Relaxed structures from a DFT study of Mo on Si's site at the C core of the basal 30° Shockley partial in SiC (P63mc)

They can include metastable forms and reference structures, such as a clean host or a free molecule. Learned potentials proposed many of the starting structures, and made any amorphous part.

The defect in the dipole's cell (C448MoSi447), relaxed in r2SCAN:
896
Lattice="19.1785 -20.1684 -0.681 18.2296 20.1684 0.7312 0 0 12.3107" pbc="T T T"
C 19.052 -2.833 0.145
Si 20.818 -2.199 0.124
C 15.373 -0.328 0.055
C 17.267 -17.956 0.2
Si 20.831 -17.331 0.208
C 20.897 -5.353 0.237
Si 19.105 -4.728 0.22
C 13.727 -2.851 0.242
C 24.432 -2.8 0.181
Si 15.48 -2.217 0.169
Si 26.208 -2.136 0.195
C 15.551 -15.434 0.288
C 20.885 -15.44 0.258
Si 19.112 -14.808 0.265
C 19.14 -12.912 0.293
C 24.499 -12.922 0.324
Si 15.584 -12.287 0.324
Si 20.925 -12.288 0.296
C 15.592 -10.402 0.321
C 20.932 -10.397 0.304
Si 17.368 -9.77 0.3
Si 22.714 -9.762 0.327
C 12.032 -7.889 0.346
C 17.36 -7.877 0.279
C 22.706 -7.86 0.318
Si 15.579 -7.257 0.29
Si 20.918 -7.244 0.282
C 15.557 -5.371 0.257
Si 13.775 -4.746 0.292
Si 24.473 -4.696 0.276
Si 10.198 -2.267 0.338
C 13.806 -12.903 0.363
C 10.257 -10.39 0.423
C 26.288 -10.4 0.391
Si 12.036 -9.772 0.37
Si 10.253 -7.279 0.406
Si 26.284 -7.21 0.395
C 10.248 -5.405 0.407
C 26.28 -5.298 0.36
Si 28.07 -9.764 0.458
C 28.066 -7.853 0.482
Si 8.475 -4.789 0.505
Si 29.894 -4.697 0.547
C 31.672 -5.349 0.601
C 8.469 -2.922 0.566
C 29.939 -2.8 0.606
C 3.213 -2.846 0.68
Si 4.99 -2.222 0.668
Si 31.752 -2.191 0.695
C 5.053 -0.326 0.785
C 31.878 -0.296 0.842
Si 3.311 0.313 0.8
Si 8.589 0.256 0.764
Si 35.417 0.322 0.847
Si 30.141 0.345 0.913
C 3.42 2.205 0.893
C 8.824 2.144 1.047
C 30.201 2.243 1.027
Si 7.037 2.803 0.975
Si 33.738 2.846 0.966
C 7.082 4.697 1.017
Si 5.298 5.345 0.98
Si 28.48 2.972 1.142
Si 32.017 5.375 1.07
C 10.693 7.225 1.14
Si 7.11 7.865 1.052
C 28.49 4.827 1.162
Si 10.705 5.318 1.153
Si 26.71 5.421 1.239
C 26.709 7.297 1.23
Si 12.476 7.861 1.214
Si 28.488 7.905 1.17
C 12.466 9.759 1.222
Si 24.926 10.398 1.227
C 24.927 12.279 1.222
C 24.999 2.252 1.313
C 12.5 4.69 1.266
C 23.183 4.753 1.32
Si 16.079 5.351 1.326
Si 21.406 5.373 1.34
C 16.053 7.248 1.285
C 21.385 7.264 1.309
Si 17.829 7.877 1.305
Si 23.154 7.896 1.284
C 17.818 9.766 1.295
C 23.149 9.775 1.266
Si 14.25 10.394 1.266
Si 19.597 10.399 1.295
C 14.253 12.293 1.287
C 19.602 12.292 1.304
Si 12.472 12.926 1.253
Si 17.827 12.916 1.313
Si 23.156 12.906 1.273
C 17.85 14.805 1.347
C 23.17 14.787 1.308
Si 16.079 15.439 1.345
Si 21.406 15.43 1.345
Si 25.074 0.353 1.434
C 14.342 2.193 1.415
C 19.707 2.216 1.421
Si 12.528 2.789 1.357
Si 17.92 2.837 1.419
Si 23.225 2.865 1.368
C 17.867 4.727 1.354
C 16.129 17.334 1.408
Si 17.918 17.964 1.428
C 23.344 -0.297 1.52
Si 19.805 0.321 1.522
C 17.997 19.859 1.509
C 12.644 -0.346 1.647
C 18.054 -0.321 1.554
Si 14.436 0.299 1.572
C 19.928 -17.958 1.733
Si 18.164 -17.328 1.748
C 16.39 -2.845 1.707
C 21.731 -2.823 1.686
Si 18.147 -2.21 1.668
Si 23.501 -2.181 1.684
C 18.214 -15.438 1.799
Si 16.445 -14.805 1.826
Si 21.789 -14.812 1.808
C 21.817 -12.914 1.834
Si 18.251 -12.289 1.836
C 18.26 -10.401 1.838
Si 20.038 -9.767 1.839
C 14.693 -7.88 1.838
C 20.03 -7.871 1.822
Si 18.247 -7.252 1.81
C 12.891 -5.376 1.849
C 18.224 -5.364 1.77
C 23.582 -5.334 1.817
Si 16.439 -4.738 1.777
Si 21.782 -4.718 1.769
C 27.206 -2.72 1.816
Si 12.814 -2.228 1.778
C 16.471 -12.912 1.854
Si 12.924 -12.275 1.911
Si 23.604 -12.291 1.859
C 12.928 -10.397 1.901
C 23.609 -10.394 1.874
Si 14.702 -9.77 1.862
Si 25.393 -9.758 1.92
C 25.387 -7.846 1.924
Si 12.912 -7.263 1.872
Si 23.597 -7.23 1.862
Si 11.11 -4.75 1.93
Si 27.19 -4.653 1.905
C 11.056 -2.83 1.93
Si 9.364 -9.774 1.969
C 9.361 -7.898 1.952
Si 7.586 -7.279 2.022
Si 28.965 -7.221 2.039
C 7.592 -5.406 2.05
C 28.975 -5.316 2.054
Si 5.833 -4.753 2.114
Si 7.642 -2.256 2.148
Si 29.051 -2.158 2.146
Si 32.58 -4.721 2.165
C 5.861 -2.859 2.183
C 32.63 -2.824 2.233
Si 2.343 -2.209 2.231
Si 34.429 -2.2 2.274
C 7.753 -0.36 2.314
C 2.41 -0.313 2.318
Si 0.66 0.319 2.332
Si 5.986 0.292 2.332
Si 27.635 0.55 2.348
C 34.518 -0.305 2.374
Si 32.76 0.33 2.408
C 29.273 -0.293 2.457
C 6.11 2.182 2.477
C 32.844 2.22 2.5
Si 4.334 2.825 2.452
C 4.389 4.718 2.503
Si 31.091 2.862 2.568
C 31.125 4.75 2.615
Si 7.999 5.316 2.58
C 8.008 7.227 2.597
C 27.62 2.369 2.705
Si 9.772 2.738 2.658
C 9.792 4.656 2.65
Si 29.37 5.418 2.693
C 29.377 7.295 2.701
Si 9.793 7.857 2.667
C 9.787 9.761 2.688
Si 25.852 2.918 2.823
C 25.828 4.791 2.796
Si 13.4 5.334 2.803
Si 24.055 5.397 2.843
C 13.378 7.236 2.766
C 18.722 7.256 2.849
C 24.043 7.281 2.82
Si 15.157 7.869 2.813
Si 20.494 7.884 2.846
Si 25.818 7.903 2.776
C 15.145 9.762 2.81
C 20.486 9.77 2.831
C 25.815 9.777 2.757
Si 11.57 10.397 2.751
Si 16.926 10.396 2.832
Si 22.262 10.401 2.811
C 11.569 12.304 2.777
C 16.931 12.292 2.847
C 22.265 12.288 2.814
Si 15.152 12.917 2.836
Si 20.494 12.914 2.844
C 11.603 2.139 2.894
C 22.359 2.23 2.925
Si 15.244 2.825 2.941
Si 20.58 2.848 2.946
C 15.195 4.716 2.865
C 20.529 4.736 2.889
Si 18.748 5.362 2.886
C 15.177 14.809 2.868
C 20.514 14.801 2.878
Si 18.747 15.436 2.896
C 26.054 -0.247 2.988
Si 22.448 0.335 3.039
C 17.042 2.207 2.966
C 18.791 17.33 2.957
C 15.403 -0.334 3.099
C 20.702 -0.312 3.079
Si 17.151 0.311 3.069
C 19.052 -2.834 3.221
Si 15.491 -2.223 3.232
Si 20.816 -2.199 3.202
C 17.268 -17.956 3.277
Si 20.832 -17.332 3.286
C 20.886 -15.441 3.337
Si 19.112 -14.808 3.343
C 15.564 -5.377 3.331
C 20.897 -5.354 3.315
Si 19.105 -4.729 3.297
C 13.743 -2.868 3.3
C 24.448 -2.787 3.258
Si 26.236 -2.117 3.279
Si 11.781 0.252 3.263
C 15.552 -15.434 3.365
C 13.806 -12.904 3.439
C 19.14 -12.913 3.371
C 24.499 -12.922 3.401
Si 15.585 -12.288 3.4
Si 20.924 -12.289 3.374
C 15.593 -10.404 3.395
C 20.932 -10.398 3.382
Si 12.036 -9.776 3.446
Si 17.369 -9.772 3.377
Si 22.713 -9.763 3.405
C 12.033 -7.894 3.423
C 17.362 -7.88 3.355
C 22.705 -7.862 3.396
Si 15.583 -7.262 3.367
Si 20.918 -7.244 3.36
C 26.282 -5.298 3.436
Si 13.783 -4.758 3.364
Si 24.479 -4.689 3.354
C 10.256 -10.392 3.5
C 26.288 -10.401 3.469
Si 28.07 -9.764 3.536
Si 10.251 -7.289 3.475
Si 26.284 -7.21 3.472
C 10.245 -5.42 3.477
C 28.066 -7.853 3.559
Si 8.473 -4.793 3.587
Si 29.893 -4.698 3.63
Si 10.223 -2.316 3.584
C 31.671 -5.349 3.68
C 8.469 -2.92 3.661
C 29.934 -2.802 3.697
Si 4.99 -2.221 3.743
C 3.213 -2.845 3.754
Si 31.747 -2.186 3.779
C 5.061 -0.326 3.841
C 31.858 -0.293 3.938
Si 3.315 0.312 3.865
Si 8.578 0.264 3.912
Si 35.419 0.322 3.925
Si 30.101 0.353 4.008
C 3.421 2.204 3.971
Si 33.738 2.847 4.043
C 8.809 2.142 4.126
C 30.204 2.241 4.111
Si 7.03 2.805 4.054
C 7.081 4.698 4.095
Si 5.297 5.345 4.058
Si 32.018 5.375 4.147
Si 7.111 7.863 4.13
C 10.212 -0.507 4.163
Si 28.474 2.928 4.229
C 28.486 4.803 4.244
Si 10.702 5.302 4.214
C 10.692 7.216 4.213
Si 28.487 7.905 4.247
C 12.507 4.692 4.332
Si 26.712 5.415 4.317
C 26.709 7.294 4.308
Si 12.475 7.858 4.289
C 12.465 9.758 4.298
C 23.149 9.774 4.344
Si 14.249 10.393 4.343
Si 24.925 10.397 4.304
C 24.926 12.278 4.299
Si 12.472 12.925 4.331
Si 23.156 12.907 4.349
C 24.999 2.262 4.388
Si 12.542 2.797 4.417
Si 23.225 2.866 4.443
C 17.869 4.727 4.431
C 23.183 4.753 4.397
Si 16.082 5.352 4.401
Si 21.405 5.373 4.417
C 16.054 7.248 4.362
C 21.384 7.264 4.386
Si 17.83 7.877 4.382
Si 23.154 7.895 4.361
C 17.818 9.766 4.372
Si 19.597 10.399 4.372
C 14.252 12.293 4.364
C 19.602 12.292 4.382
Si 17.827 12.916 4.391
C 17.85 14.805 4.425
C 23.17 14.79 4.382
Si 16.08 15.439 4.423
Si 21.407 15.43 4.422
Si 25.113 0.37 4.495
C 14.364 2.192 4.483
C 19.71 2.216 4.499
Si 17.923 2.837 4.495
C 16.13 17.334 4.485
Si 17.918 17.964 4.506
C 18.054 -0.321 4.631
C 23.363 -0.289 4.581
Si 14.545 0.296 4.63
Si 19.805 0.32 4.6
C 17.997 19.859 4.589
Si 18.149 -2.21 4.745
C 12.853 -0.372 4.701
C 19.931 -17.959 4.812
Si 18.165 -17.329 4.826
C 18.226 -5.365 4.847
Si 21.784 -4.716 4.846
C 16.392 -2.846 4.782
C 21.734 -2.82 4.761
Si 12.878 -2.268 4.848
Si 23.505 -2.173 4.756
C 18.215 -15.439 4.877
Si 16.445 -14.805 4.905
Si 21.789 -14.811 4.886
C 16.47 -12.912 4.932
C 21.817 -12.914 4.912
Si 18.251 -12.29 4.914
Si 23.606 -12.294 4.938
C 18.26 -10.402 4.916
Si 14.708 -9.779 4.94
Si 20.038 -9.768 4.917
C 14.707 -7.896 4.916
C 20.031 -7.872 4.9
Si 12.931 -7.292 4.949
Si 18.248 -7.254 4.888
Si 23.597 -7.23 4.938
C 12.931 -5.425 4.925
C 23.582 -5.334 4.892
Si 16.441 -4.74 4.853
C 27.197 -2.731 4.897
Si 12.924 -12.276 4.988
C 12.929 -10.399 4.978
C 23.61 -10.396 4.952
Si 9.364 -9.777 5.047
Si 25.394 -9.759 4.998
C 9.362 -7.9 5.029
C 25.388 -7.846 5.001
Si 11.156 -4.847 4.998
Si 27.188 -4.657 4.983
C 11.172 -3.017 4.99
Si 7.586 -7.283 5.099
Si 28.964 -7.223 5.117
C 7.588 -5.411 5.127
C 28.972 -5.32 5.133
Si 5.827 -4.759 5.192
Si 32.582 -4.722 5.242
Si 7.603 -2.255 5.223
Si 29.021 -2.147 5.225
C 5.841 -2.872 5.261
C 32.635 -2.827 5.308
Si 2.348 -2.209 5.309
Si 34.431 -2.2 5.35
C 7.616 -0.361 5.366
C 2.426 -0.313 5.396
C 34.524 -0.306 5.449
Si 0.667 0.318 5.41
Si 5.926 0.298 5.416
C 29.161 -0.262 5.518
Si 32.771 0.331 5.477
Si 4.333 2.83 5.533
C 6.102 2.187 5.558
C 32.847 2.221 5.578
Si 31.095 2.864 5.642
C 4.388 4.72 5.581
Si 9.803 2.734 5.713
C 9.801 4.651 5.722
C 31.126 4.752 5.692
Si 8.005 5.309 5.654
C 8.01 7.222 5.675
Si 9.794 7.853 5.741
C 27.591 2.373 5.778
Si 29.371 5.42 5.763
C 13.378 7.236 5.842
C 29.377 7.296 5.775
C 9.787 9.758 5.764
C 25.815 9.775 5.834
Si 11.57 10.396 5.828
C 10.262 -0.529 5.93
C 11.651 2.153 5.948
Si 25.837 2.928 5.898
C 15.197 4.717 5.942
C 25.822 4.797 5.876
Si 13.402 5.335 5.877
Si 24.051 5.399 5.921
C 18.722 7.256 5.927
C 24.041 7.283 5.898
Si 15.157 7.869 5.89
Si 20.495 7.884 5.923
Si 25.817 7.902 5.852
C 15.145 9.761 5.887
C 20.486 9.77 5.909
Si 16.926 10.395 5.909
Si 22.262 10.401 5.888
C 11.569 12.302 5.855
C 16.931 12.291 5.925
C 22.266 12.289 5.891
Si 15.153 12.916 5.913
Si 20.494 12.914 5.921
C 15.177 14.808 5.946
C 25.947 -0.284 6.045
C 17.049 2.208 6.044
C 22.362 2.23 6.004
Si 15.252 2.828 6.013
Si 20.582 2.847 6.024
C 20.53 4.736 5.968
Si 18.748 5.361 5.964
C 20.515 14.801 5.956
Si 18.747 15.436 5.974
C 18.793 17.331 6.034
Si 22.458 0.336 6.109
Si 27.589 0.554 6.141
C 15.434 -0.333 6.194
C 20.709 -0.311 6.157
Si 11.896 0.259 6.157
Si 17.169 0.312 6.159
C 19.053 -2.833 6.3
C 24.431 -2.8 6.337
Si 15.508 -2.223 6.317
Si 20.818 -2.199 6.279
C 17.267 -17.956 6.355
Si 20.835 -17.333 6.366
C 15.551 -15.434 6.444
C 20.887 -15.442 6.415
Si 19.113 -14.809 6.422
C 19.141 -12.913 6.449
C 17.365 -7.881 6.434
Si 15.587 -7.265 6.444
Si 20.918 -7.244 6.437
C 15.571 -5.381 6.411
C 20.897 -5.353 6.392
Si 13.793 -4.767 6.442
Si 19.106 -4.729 6.375
Si 24.472 -4.696 6.432
C 13.765 -2.876 6.388
Si 26.207 -2.136 6.351
C 13.805 -12.904 6.518
C 24.504 -12.929 6.479
Si 15.585 -12.29 6.479
Si 20.926 -12.29 6.452
C 15.594 -10.406 6.476
C 20.932 -10.398 6.46
C 26.288 -10.403 6.547
Si 12.038 -9.78 6.525
Si 17.37 -9.774 6.455
Si 22.714 -9.763 6.483
C 12.036 -7.901 6.501
C 22.706 -7.861 6.474
C 26.28 -5.299 6.515
Si 10.265 -2.346 6.472
C 10.257 -10.393 6.578
Si 28.071 -9.766 6.613
C 28.066 -7.854 6.637
Si 10.252 -7.302 6.558
Si 26.284 -7.21 6.551
C 10.249 -5.44 6.552
Si 8.483 -4.797 6.651
Si 29.894 -4.697 6.702
C 8.496 -2.922 6.702
C 31.672 -5.349 6.757
C 3.213 -2.847 6.834
C 29.939 -2.8 6.762
Si 4.992 -2.224 6.825
Si 31.752 -2.191 6.85
Si 8.681 0.216 6.836
C 5.065 -0.329 6.943
C 31.878 -0.296 6.997
Si 3.321 0.31 6.958
Si 35.416 0.322 7.003
Si 30.141 0.345 7.068
C 3.426 2.202 7.052
Si 7.059 2.779 7.125
Si 33.738 2.846 7.122
Si 5.306 5.335 7.134
C 8.863 2.106 7.188
C 30.201 2.243 7.182
C 7.096 4.68 7.171
Si 32.017 5.374 7.225
Si 7.113 7.86 7.207
Si 28.479 2.972 7.298
C 28.49 4.827 7.318
Si 10.708 5.306 7.285
C 10.693 7.217 7.289
Si 28.487 7.903 7.326
C 12.51 4.697 7.408
Si 26.71 5.42 7.395
C 16.053 7.248 7.44
C 26.708 7.296 7.386
Si 12.476 7.858 7.366
Si 23.154 7.895 7.439
C 12.466 9.757 7.376
C 23.149 9.774 7.422
Si 14.25 10.392 7.421
Si 19.597 10.399 7.45
Si 24.926 10.396 7.382
C 14.253 12.293 7.442
C 24.927 12.277 7.378
Si 12.472 12.925 7.408
Si 23.156 12.905 7.427
C 24.999 2.252 7.469
Si 12.559 2.805 7.48
Si 23.224 2.865 7.524
C 17.868 4.727 7.51
C 23.183 4.752 7.475
Si 16.081 5.352 7.48
Si 21.405 5.372 7.496
C 21.384 7.264 7.464
Si 17.829 7.877 7.46
C 17.818 9.766 7.45
C 19.602 12.291 7.459
Si 17.827 12.915 7.469
C 17.85 14.805 7.502
C 23.17 14.786 7.461
Si 16.079 15.439 7.501
Si 21.407 15.429 7.501
Si 25.073 0.353 7.59
C 14.368 2.195 7.557
C 19.71 2.216 7.578
Si 17.923 2.838 7.575
C 16.128 17.334 7.563
Si 17.918 17.964 7.583
C 12.785 -0.359 7.731
C 18.061 -0.32 7.718
C 23.342 -0.297 7.677
Si 14.52 0.299 7.695
Si 19.809 0.321 7.682
C 17.996 19.859 7.665
C 21.729 -2.822 7.843
Si 18.152 -2.209 7.827
Si 23.5 -2.181 7.84
C 19.929 -17.959 7.889
Si 18.165 -17.329 7.903
C 18.227 -5.365 7.926
Si 16.443 -4.739 7.934
Si 21.782 -4.717 7.925
C 16.396 -2.845 7.868
Si 12.86 -2.252 7.91
C 18.215 -15.439 7.955
Si 16.446 -14.805 7.982
Si 21.794 -14.817 7.963
C 16.471 -12.913 8.01
C 21.82 -12.917 7.99
Si 18.252 -12.29 7.992
Si 23.608 -12.296 8.014
C 18.26 -10.402 7.995
C 23.61 -10.398 8.029
Si 14.706 -9.776 8.018
Si 20.039 -9.768 7.995
C 14.702 -7.889 7.993
C 20.031 -7.872 7.978
Si 12.924 -7.281 8.026
Si 18.248 -7.253 7.966
Si 23.597 -7.23 8.017
C 12.916 -5.404 8.001
C 23.581 -5.334 7.973
C 11.125 -2.93 8.022
C 27.206 -2.721 7.971
Si 12.924 -12.276 8.067
C 12.929 -10.4 8.058
Si 9.364 -9.777 8.127
Si 25.394 -9.759 8.075
C 9.363 -7.901 8.111
C 25.387 -7.847 8.079
Si 11.139 -4.808 8.057
Si 27.19 -4.653 8.06
Si 7.589 -7.28 8.177
Si 28.965 -7.222 8.194
C 7.596 -5.406 8.202
C 28.975 -5.317 8.21
Si 5.832 -4.76 8.267
Si 32.58 -4.721 8.32
C 5.863 -2.874 8.334
Si 7.647 -2.273 8.28
Si 29.05 -2.159 8.302
C 32.63 -2.824 8.388
Si 2.343 -2.21 8.385
Si 34.429 -2.2 8.429
C 7.778 -0.415 8.408
C 2.411 -0.315 8.47
C 34.517 -0.305 8.53
Si 0.661 0.318 8.486
Si 6.033 0.269 8.491
Si 27.634 0.55 8.503
C 29.273 -0.293 8.612
Si 32.76 0.33 8.563
C 6.138 2.167 8.636
Si 4.349 2.815 8.608
C 32.843 2.22 8.656
Si 31.091 2.862 8.724
C 4.398 4.709 8.658
Si 8.008 5.307 8.73
Si 9.837 2.743 8.77
C 9.806 4.656 8.796
C 31.125 4.75 8.771
Si 29.37 5.418 8.849
C 8.011 7.22 8.752
Si 9.794 7.853 8.818
C 9.787 9.758 8.842
C 27.62 2.369 8.86
C 13.377 7.236 8.921
C 29.377 7.295 8.857
Si 25.818 7.902 8.931
C 25.815 9.775 8.913
Si 11.57 10.395 8.906
C 11.569 12.302 8.932
C 11.664 2.166 9.018
Si 25.852 2.918 8.979
C 15.193 4.716 9.021
C 20.528 4.736 9.046
C 25.828 4.791 8.952
Si 13.4 5.336 8.957
Si 18.747 5.361 9.043
Si 24.055 5.397 8.998
C 18.721 7.255 9.006
C 24.043 7.281 8.975
Si 15.156 7.869 8.968
Si 20.494 7.884 9.001
C 15.144 9.761 8.965
C 20.485 9.769 8.987
Si 16.926 10.395 8.987
Si 22.261 10.4 8.966
C 16.931 12.292 9.002
C 22.265 12.287 8.969
Si 15.152 12.917 8.991
Si 20.494 12.913 8.999
C 15.176 14.809 9.024
C 20.513 14.799 9.033
C 26.053 -0.247 9.144
C 17.043 2.208 9.124
C 22.358 2.23 9.082
Si 15.246 2.827 9.096
Si 20.579 2.848 9.103
Si 18.747 15.435 9.051
C 18.79 17.329 9.112
C 20.7 -0.311 9.241
Si 11.924 0.292 9.229
Si 17.152 0.312 9.235
Si 22.447 0.335 9.197
C 15.402 -0.329 9.27
C 17.267 -17.956 9.432
Si 20.834 -17.334 9.44
C 19.05 -2.833 9.382
C 24.448 -2.787 9.413
Si 15.492 -2.219 9.394
Si 20.815 -2.199 9.36
Si 26.235 -2.117 9.435
C 10.374 -0.585 9.428
C 15.552 -15.434 9.521
C 20.888 -15.443 9.491
Si 19.113 -14.809 9.498
C 19.141 -12.914 9.526
Si 20.926 -12.29 9.529
C 20.932 -10.398 9.537
Si 17.369 -9.772 9.533
C 17.362 -7.879 9.511
Si 15.583 -7.261 9.522
Si 20.918 -7.244 9.515
C 15.563 -5.374 9.488
C 20.896 -5.353 9.471
Si 13.783 -4.756 9.521
Si 19.104 -4.728 9.454
Si 24.479 -4.689 9.509
C 13.742 -2.861 9.462
C 13.806 -12.904 9.596
C 24.503 -12.927 9.556
Si 15.585 -12.288 9.557
C 15.593 -10.404 9.553
C 26.288 -10.402 9.624
Si 12.037 -9.775 9.603
Si 22.714 -9.763 9.56
C 12.035 -7.893 9.579
C 22.705 -7.862 9.552
Si 10.255 -7.286 9.634
Si 26.285 -7.21 9.627
C 10.255 -5.412 9.63
C 26.282 -5.299 9.591
Si 10.274 -2.398 9.609
C 10.257 -10.39 9.657
Si 28.071 -9.765 9.69
C 28.067 -7.854 9.714
Si 8.478 -4.794 9.739
C 31.671 -5.349 9.835
Si 29.893 -4.698 9.785
C 8.486 -2.912 9.804
C 3.213 -2.848 9.907
C 29.935 -2.802 9.852
Si 4.993 -2.229 9.892
Si 31.747 -2.186 9.935
C 5.063 -0.334 9.983
Si 3.318 0.308 10.013
C 31.858 -0.293 10.093
Si 35.419 0.322 10.08
C 3.427 2.2 10.123
Mo 8.966 0.251 10.244
Si 30.101 0.353 10.163
Si 7.036 2.788 10.214
Si 33.738 2.846 10.198
Si 5.303 5.338 10.212
C 8.91 2.232 10.318
C 30.204 2.241 10.266
C 7.096 4.686 10.251
Si 32.018 5.375 10.303
Si 7.112 7.862 10.284
Si 28.474 2.928 10.384
C 28.486 4.803 10.399
Si 10.706 5.309 10.372
C 10.692 7.219 10.368
Si 12.475 7.858 10.445
Si 28.487 7.906 10.404
C 24.999 2.262 10.543
C 12.505 4.698 10.491
Si 26.712 5.415 10.473
C 16.052 7.247 10.519
C 21.384 7.265 10.542
C 26.71 7.294 10.463
Si 17.828 7.877 10.538
Si 23.154 7.896 10.516
C 12.465 9.757 10.454
C 17.818 9.766 10.528
C 23.149 9.775 10.499
Si 14.249 10.393 10.498
Si 19.596 10.398 10.528
Si 24.926 10.398 10.459
C 14.253 12.293 10.52
C 19.602 12.291 10.537
C 24.928 12.279 10.455
Si 12.472 12.925 10.486
Si 17.827 12.915 10.546
Si 23.156 12.904 10.504
C 23.169 14.784 10.536
C 14.356 2.196 10.641
Si 12.546 2.809 10.577
Si 23.225 2.866 10.599
C 17.865 4.726 10.589
C 23.183 4.754 10.552
Si 16.077 5.35 10.56
Si 21.405 5.373 10.573
C 17.85 14.804 10.58
Si 16.08 15.439 10.578
Si 21.406 15.428 10.576
C 16.13 17.334 10.64
C 23.364 -0.289 10.738
Si 25.113 0.37 10.651
C 19.705 2.216 10.657
Si 17.917 2.836 10.655
Si 17.919 17.964 10.661
C 17.997 19.859 10.743
C 12.767 -0.344 10.843
C 18.041 -0.319 10.799
Si 14.498 0.301 10.794
Si 19.797 0.32 10.762
C 16.381 -2.84 10.948
C 21.734 -2.82 10.917
Si 18.142 -2.209 10.906
Si 23.506 -2.174 10.912
C 19.93 -17.96 10.965
Si 18.165 -17.329 10.98
C 18.215 -15.439 11.032
Si 21.789 -14.811 11.04
Si 18.245 -7.251 11.044
C 18.221 -5.363 11.004
C 23.583 -5.334 11.047
Si 16.435 -4.735 11.013
Si 21.784 -4.716 11.002
Si 12.85 -2.239 11
Si 16.445 -14.805 11.06
C 16.47 -12.912 11.088
C 21.818 -12.913 11.067
Si 12.924 -12.274 11.144
Si 18.251 -12.289 11.069
Si 23.606 -12.293 11.092
C 12.928 -10.396 11.135
C 18.259 -10.401 11.072
C 23.61 -10.396 11.106
Si 14.705 -9.774 11.095
Si 20.038 -9.767 11.072
C 14.701 -7.888 11.071
C 20.029 -7.871 11.056
Si 12.924 -7.277 11.105
Si 23.597 -7.23 11.093
C 12.917 -5.402 11.083
Si 27.188 -4.657 11.138
C 11.135 -2.946 11.148
C 27.197 -2.731 11.052
Si 9.366 -9.77 11.204
Si 25.394 -9.758 11.152
C 9.365 -7.89 11.188
C 25.388 -7.846 11.156
Si 11.143 -4.805 11.16
Si 7.587 -7.279 11.255
Si 28.965 -7.223 11.272
C 7.589 -5.407 11.283
C 28.972 -5.32 11.288
Si 5.823 -4.765 11.345
Si 32.582 -4.722 11.397
C 5.833 -2.883 11.411
Si 7.593 -2.273 11.393
Si 29.022 -2.147 11.38
C 32.635 -2.827 11.464
Si 2.349 -2.21 11.463
Si 34.431 -2.2 11.506
C 2.427 -0.314 11.546
C 7.56 -0.419 11.612
C 34.524 -0.306 11.604
Si 0.668 0.317 11.563
Si 5.909 0.294 11.55
Si 32.772 0.331 11.632
C 29.161 -0.262 11.673
C 6.103 2.183 11.71
C 32.847 2.221 11.733
Si 4.33 2.831 11.685
C 4.389 4.72 11.735
Si 31.095 2.864 11.798
C 31.126 4.752 11.847
Si 8.002 5.32 11.816
C 8.008 7.228 11.83
C 27.591 2.373 11.934
Si 9.83 2.796 11.939
C 9.804 4.687 11.896
Si 29.371 5.421 11.918
C 29.378 7.297 11.931
Si 9.794 7.855 11.898
C 9.787 9.759 11.92
C 25.822 4.798 12.031
Si 13.395 5.332 12.042
C 13.375 7.234 12.001
Si 15.155 7.868 12.047
Si 25.818 7.904 12.008
C 15.144 9.761 12.043
C 25.817 9.779 11.99
Si 11.57 10.396 11.984
Si 22.262 10.401 12.044
C 11.569 12.303 12.01
C 22.266 12.289 12.047
C 11.636 2.176 12.114
Si 25.838 2.929 12.053
C 15.19 4.715 12.102
C 20.529 4.736 12.123
Si 18.748 5.361 12.12
Si 24.052 5.4 12.076
C 18.722 7.256 12.083
C 24.042 7.284 12.053
Si 20.495 7.884 12.079
C 20.486 9.77 12.064
Si 16.926 10.395 12.065
C 16.931 12.291 12.08
Si 15.153 12.917 12.068
Si 20.494 12.914 12.077
C 15.178 14.808 12.101
C 20.515 14.801 12.111
Si 18.748 15.436 12.129
C 25.948 -0.284 12.2
C 17.034 2.207 12.205
C 22.361 2.23 12.159
Si 15.236 2.824 12.179
Si 20.58 2.847 12.18
C 18.793 17.331 12.189
C 10.084 -0.442 12.288
C 20.708 -0.311 12.312
Si 11.77 0.275 12.317
Si 17.134 0.312 12.322
Si 22.458 0.335 12.264
Si 27.59 0.554 12.297
